Simulation summary

When Hf3S5Te (P31m) is calculated with HSE03, the computed lowest direct bandgap is 1.786 eV and the harmonic mean of the directional hole effective masses is 0.446 m_e.
When LaPtSbO6 (P312) (-2.4% biaxial strain in the (10-10) plane, other dimensions held) is calculated with mTASK, the computed energy band gap is 3.44 eV.
When Lu2WMo (P4mm) (-1% biaxial strain in the (100) plane) is calculated with DFT-r2SCAN, the density of states N(E) averaged over approximately EF ± 0.2 eV is 0.703 states/eV per atom, the mean Fermi speed is 3.751 10⁵ m/s, the strain energy per atom is 3.072 meV atom⁻¹ and the average of the two in-plane principal stresses (tension taken as positive) is -2.119 GPa.
When Ba2CdBi2 (Cmc21) is calculated with DFT-r2SCAN, the formation enthalpy is -0.96 eV/atom.
When Ca₂I₃Br (No. 164) is calculated with DFT-HSE06, the mass per unit volume is 4.173 g/cm3, the average nearest-neighbor distance is 3.367 Å, the cell parameter a is 5.480 Å, the c is 8.275 Å and the average Ca-site bond length (11 nearest neighbors) is 3.638 Å.
We ran GW (G₀W₀@HSE06) on Cu₂In₂Te₃S (No. 5) (uniaxial strain ε = +0.8% along [001]) and found that its computed lowest direct bandgap is 0.975 eV.
When InPbGaF₆ (No. 149) is calculated with DFT-r2SCAN, the mass per unit volume is 5.135 g/cm3, the average nearest-neighbor distance is 2.067 Å, the cell parameter a is 6.007 Å, the c is 5.235 Å and the average Pb-site bond length (6 nearest neighbors) is 2.457 Å.
When HfAgGe₂ (No. 129) is calculated with DFT-HSE06, the lowest zone-center optical phonon frequency (negative if imaginary) is 72.23 1/cm.
When C₉H₉ClO₃ (No. 4) (1 GPa) is calculated with rVV10, the lowest zone-center optical phonon frequency (negative if imaginary) is 35.07 1/cm.
When Ta₂PtAl₃ (No. 166) is calculated with DFT-HSE06, the cell volume per atom is 15.4 A^3/atom.
We ran DFT-r2SCAN on NaFeAs₂O₆ (No. 146) (remark: not the ground state) and found that its formation enthalpy is -1.48 eV/atom.
We ran DFT (LDA) on Sb₂Ga₂STe₅ (No. 8) (remark: doubtful: it includes the strain energy of another functional's geometry) and found that its formation enthalpy is -0.06 eV/atom.
When Ba₄TiRuO₈ (No. 65) is calculated with DFT-r2SCAN, the computed energy band gap is 0.27 eV.
We ran OFR2 on Ag2O3 (Fdd2) (+2% biaxial strain in the (100) plane, other dimensions held) and found that its computed energy band gap is 0.46 eV.
We ran rSCAN on PtAl₃ (No. 194) (remark: doubtful) and found that its density of states N(E) averaged over approximately EF ± 0.2 eV is 0.383 states/eV per atom.
When CaY₂Au₂AgIn₃ (No. 8) is calculated with DFT-r2SCAN, the mass per unit volume is 8.505 g/cm3, the average nearest-neighbor distance is 2.925 Å, the cell parameter a is 15.67 Å, the b-axis length is 7.806 Å, the c is 7.842 Å and the ∠(a, c) of the conventional cell is 119.9 degrees.
When TlGeP (No. 156) is calculated with OFR2, the density of states N(E) averaged over approximately EF ± 0.2 eV is 0.037 states/eV per atom.
When Sc₆P₄SeS (No. 5) is calculated with WC (remark: doubtful: it includes the strain energy of another functional's geometry), the formation enthalpy is -1.77 eV/atom.
We ran HSE06@PBE on PbZn5Te6 (P3m1) and found that its computed lowest direct bandgap is 1.755 eV.
We ran DFT-PBEsol on Hf3TiO8 (R-3m) and found that its formation enthalpy is -3.43 eV/atom.
When Nb₅Ta₄Co (No. 123) is calculated with SevenNet-l3i5 (machine-learned potential) (remark: without LO-TO splitting), the highest optical phonon frequency at Γ is 183 1/cm.
We ran DFT-PBEsol on Mn5Ta (P-62m) and found that its density of states N(E) averaged over approximately EF ± 0.2 eV is 1.381 states/eV per atom, its spin polarization ratio near the Fermi energy is -23.61 % and its largest on-site spin moment is 1.087 μB.
We ran SevenNet-l3i5 (machine-learned potential) on Cu₂ZrTe₃ (No. 11) (remark: doubtful: it includes the strain energy of another functional's geometry) and found that its formation enthalpy is -0.52 eV/atom.
When Na₂MnF₆ (No. 162) (ferromagnetic (10-10) sheets with alternating magnetization) is calculated with DFT-PBEsol, the net magnetization is 0.00 Bohr magnetons per atom.
When Ga₈Se₅S₃ (No. 156) is calculated with GW (G₀W₀@r2SCAN), the computed energy band gap is 2.35 eV.
When Cr₂HfTaC₂N₂ (No. 12) is calculated with SevenNet-0 (machine-learned potential), the formation enthalpy is -0.63 eV/atom.
We ran DFT-PBEsol on ScSbTe (No. 129) and found that its cell volume per atom is 24.5 A^3/atom.
When P₂S₃ (No. 11) is calculated with rev-vdW-DF2 (remark: doubtful: so small a gap may close between the k-points), the photon energy at which the absorption coefficient reaches 10 μm⁻¹ is 0.723 eV, the optical reflectance for 589 nm light is 54.03 %, the index of refraction n for 589 nm light is 3.625, the extinction coefficient κ (λ = 589 nm) is 3.187, the index of refraction n for 193 nm light is 1.456 and the extinction coefficient κ (λ = 193 nm) is 1.855.
When InAlS₂ (No. 8) is calculated with DFT-PBEsol (remark: doubtful), the mean electronic dielectric constant ε∞ is 9.497 and the orientationally averaged refractive index in the long-wavelength limit is 3.082.
When MgCdS2 (P3m1) (-1% biaxial strain in the (10-10) plane) is calculated with B3PW91, the computed energy band gap is 3.36 eV.
When WAlO₄ (No. 12) ((001)-plane biaxial strain: -1.2%) is calculated with DFT-PBEsol (remark: doubtful), the harmonic mean of the directional hole effective masses is 4.771 m_e.
We ran optB88-vdW on In₄Cd₃ (No. 166) (1.5 GPa) and found that its density of states N(E) averaged over approximately EF ± 0.2 eV is 0.429 states/eV per atom.